| Crystal | Space group | Case | Method | Remark | Calculated VBM–CBM gap [eV] |
|---|---|---|---|---|---|
| PbGe2SSeTe | #107 | - | GAM | - | 0.91 |
| ZnIr2Ga | #225 | - | N12 | - | 0.00 |
| Pt3SeS3Te2 | #156 | biaxial ε_∥ = -2.4%, (0001) plane | r²SCAN | - | 0.00 |
| BeCdSi2As4 | #82 | - | TPSSh | - | 1.75 |
| CsYCdCl6 | P312 | on the lattice of CsYCdBr6 | vdW-DF3-opt2 | doubtful: it relaxed to a cell whose proportions differ from the given one's by over 8% | 3.60 |
| MgZnS2 | I-42d | +3% uniaxial strain along [110], other dimensions held | r²SCAN | - | 3.18 |
| GaAl2AsSb2 | #156 | - | mTASK | - | 0.47 |
| MnIrCoSi | F-43m | at 12 GPa | WC | - | 0.00 |